Calculated properties

| crystal | system | functional | result |
|---|---|---|---|
| PH3 adsorbed on the clean Al(111) surface | molecular adsorbate, areal density 0.91 nm⁻² | RPBE | shortest P-Al bond length between adsorbate and surface 2.65 Å |
| surface-bound P2 on aluminum-terminated Al3Ta(110) | - | rev-vdW-DF2 | minimum adsorbate–surface P–Al distance 2.33 Å; minimum adsorbate–surface P–Ta distance 2.87 Å; P–P bond length in the adsorbate 2.23 Å |